Computed values

Compound	Symmetry	Functional	Result
Sr-Ag-Ga-Al compound Sr<sub>2</sub>Ag<sub>3</sub>GaAl<sub>4</sub>	P-4m2	r2SCAN meta-GGA	average Bader volume per Sr atom 19.4 Å^3; average Bader volume per Ag atom 30.3 Å^3; average Bader volume per Ga atom 25.9 Å^3; average Bader volume per Al atom 15.5 Å^3
Y-Sc-Au compound YScAu<sub>4</sub>	P4/mmm	r2SCAN meta-GGA	average Bader volume per Y atom 13.9 Å^3; average Bader volume per Sc atom 10.6 Å^3; average Bader volume per Au atom 23.3 Å^3
SrPt<sub>5</sub>Sb<sub>2</sub> (strontium platinum antimonide)	Immm	r2SCAN meta-GGA	average Bader volume per Sr atom 18.1 Å^3; average Bader volume per Pt atom 21.1 Å^3; average Bader volume per Sb atom 18.7 Å^3
Sr-Ca-Pd compound Sr<sub>4</sub>CaPd<sub>2</sub>	Ima2	r2SCAN meta-GGA	average Bader volume per Sr atom 30.9 Å^3; average Bader volume per Ca atom 42.5 Å^3; average Bader volume per Pd atom 51.3 Å^3
CaTaNbO<sub>6</sub> (calcium tantalum niobium oxide)	P-31c	r2SCAN meta-GGA	average Bader volume per Ca atom 12.4 Å^3; average Bader volume per Ta atom 9.0 Å^3; average Bader volume per Nb atom 8.9 Å^3; average Bader volume per O atom 14.9 Å^3
Ce<sub>2</sub>CoSi<sub>3</sub> (cerium cobalt silicide)	P6/mmm	r2SCAN meta-GGA	average Bader volume per Ce atom 20.5 Å^3; average Bader volume per Co atom 17.2 Å^3; average Bader volume per Si atom 19.7 Å^3
TaPd<sub>5</sub>P (tantalum palladium phosphide)	P4/mmm	r2SCAN meta-GGA	average Bader volume per Ta atom 13.2 Å^3; average Bader volume per Pd atom 16.0 Å^3; average Bader volume per P atom 13.4 Å^3
La3Y2ScTe6	C2/m	r²SCAN+rVV10	average Bader volume per La atom 24.9 Å^3; average Bader volume per Y atom 17.1 Å^3; average Bader volume per Sc atom 13.1 Å^3; average Bader volume per Te atom 40.8 Å^3
Sr<sub>5</sub>Ta<sub>5</sub>O<sub>17</sub> (strontium tantalum oxide)	Pnnm	r2SCAN meta-GGA	average Bader volume per Sr atom 16.6 Å^3; average Bader volume per Ta atom 9.3 Å^3; average Bader volume per O atom 14.3 Å^3
Sr-Mg-Pd-Zn compound SrMgPdZn<sub>2</sub>	Imm2	r2SCAN meta-GGA	average Bader volume per Sr atom 19.6 Å^3; average Bader volume per Mg atom 7.9 Å^3; average Bader volume per Pd atom 30.4 Å^3; average Bader volume per Zn atom 24.4 Å^3
β-O<sub>7</sub>P<sub>2</sub>Sn<sub>2</sub>	-	r2SCAN meta-GGA	average Bader volume per Sn atom 25.7 Å^3; average Bader volume per P atom 2.9 Å^3; average Bader volume per O atom 16.5 Å^3
Mn<sub>5</sub>In<sub>3</sub>O<sub>12</sub> (manganese indium oxide)	P1	r²SCAN+U	average Bader volume per Mn atom 8.0 Å^3; average Bader volume per In atom 11.5 Å^3; average Bader volume per O atom 11.5 Å^3